r2SCAN shifted to the HSE06 gap gives Rb2LiAgF6 (rubidium lithium silver fluoride) (Fm-3m, no. 225) a threshold energy for direct absorption of 10 per micrometer of 3.03 eV, a 589 nm absorption coefficient due to k-conserving transitions of 0.00 per μm and an ideal solar cell efficiency for a 0.5 μm thick absorber with direct absorption only of 5.2 %.